Simulation summary

- L12 Al3Sc in Pm-3m, Zn on Al's site: DFT-PBEsol (remark: not checked against measurements) Ω_rel -1.5 Å³, minimum dE_f/dε over defect orientations for biaxial tensile strain in the (001) plane 8 meV/%, (dE_f/dε_∥)_max over orientations, (001) biaxial strain, tension positive 16 meV/%, dE_f/dε for uniaxial stress ∥ [100] (ε > 0 in tension, min. over orientations) 3 meV/%, strain derivative of the defect formation energy for uniaxial stress along [100] (tensile strain positive), maximum over defect orientations 10 meV/%
- m-ZrO2 (101) slab in vacuum (P21/c, 8 cation layers), clean slab: r²SCAN+rVV10 (remark: not checked against measurements) mean Bader charge of the cations in cation layer 1, counted inward from the surface and averaged over the two faces 2.57 e, mean Bader charge of the cations in cation layer 2, counted inward from the surface and averaged over the two faces 2.66 e, mean Bader charge of the cations in cation layer 3, counted inward from the surface and averaged over the two faces 2.67 e, mean Bader charge of the cations in cation layer 4, counted inward from the surface and averaged over the two faces 2.67 e
- Nb(OEt)5 adsorbed on α-cristobalite SiO2(101) with 4.9 single silanols per nm², undissociated, 0.61 molecules/nm²: rev-vdW-DF2//r²SCAN+rVV10 (remark: the same calculation in r2SCAN+rVV10 missed its lab check; counts from the monomer, though the vapour can be largely dimers) adsorption energy, negative when adsorption is favourable -1.28 eV
- free pair of neutral niobium and technetium atoms, lowest-lying state found, classical elastic scattering, repulsive part of the interaction, vs. relative kinetic energy: scalar-relativistic PBE0 (remark: not checked against measurements) elastic momentum-transfer cross section Qm at 100 eV 4.31 Å², elastic momentum-transfer cross section Qm at 300 eV 2.95 Å², elastic momentum-transfer cross section Qm at 1000 eV 1.74 Å², elastic momentum-transfer cross section Qm at 3000 eV 0.916 Å²
- thermal ALD, film: MoSi2, starting surface: tetragonal MoSi2(112), Si-terminated, pulse sequence: MoF6, SiH2I2, doses: 10 Pa for 2 s then 100 Pa for 10 s, with 5 s purges: a mean-field microkinetic model on optB88-vdW//rev-vdW-DF2 (worse than guessing on published processes) (remark: this model missed its lab check; saturation is unsure, as dense layers rebuild the surface; no growth of MoSi2; that may be false, as this functional puts deposition too far uphill) net Mo atom uptake per ALD cycle at 100 °C 0.00 atoms/nm², net Si atom uptake per ALD cycle at 100 °C 0.00 atoms/nm², net Mo atom uptake per ALD cycle at 400 °C 0.00 atoms/nm², net Si atom uptake per ALD cycle at 400 °C 0.00 atoms/nm²
- GaN (gallium nitride), O interstitial, spin-polarized, total moment 1 μB at charge state -1 and 0 μB at charge state -2, not the lowest-energy structure but a metastable one at charge state -2: HISS (remark: one charge is never the lowest (negative U); such values missed their lab check) luminescence band width at 0 K for capture of a hole by the defect with charge -2 0.48 eV
- TiN (100), bare, reaction MoCl5 → MoCl4* + Cl* at a full inhibitor layer of benzenethiol (bound by PhSH → C6H5S* + ½ H2; 2.8 per nm²), less one molecule per cell,, slab cell with a surface area of 1.78 nm²: optB88-vdW//r²SCAN+rVV10 (remark: not checked against measurements; an unconfirmed saddle; the inhibitors move aside, over an unknown barrier) apparent activation energy relative to the separated reactants -3.93 eV, activation barrier relative to the adsorbed state 1.05 eV, shift of the transition-state energy by the inhibitor, inhibited less uninhibited surface, each at its best site 1.14 eV
- vapor-phase SiCl2 insertion into a bond of SiCl(CH3)3 producing CH3SiCl(CH3)SiCl2CH3: PW6B95-D3(BJ)//ωB97X-D3(BJ) heat of reaction ΔH at 298 K -144.1 kJ/mol
- gaseous HfH⁺, singlet, cation of: hafnium monohydride: PBE0-D3(BJ)//ωB97X-D3(BJ) E(triplet) − E(singlet) 0.07 eV
- Al3Lu intermetallic in Pm-3m, Al-on-Lu antisite defect: DFT-r2SCAN defect relaxation volume (108-site supercell) -3.1 Å³, Bader charge of the Al antisite atom 0.21 e
- HCHO(a) → HCO(a) + H(a) on the Rh(211) facet: rev-vdW-DF2 (remark: not checked against measurements) reaction energy E_rxn, non-interacting separate adsorbates -0.45 eV
- reaction SiHClBrI(g) → SiHBrI(g) + Cl(g): B2GP-PLYP-D3(BJ)//ωB97X-D3(BJ) (remark: not checked against measurements) bond cleavage energy at 0 K 4.46 eV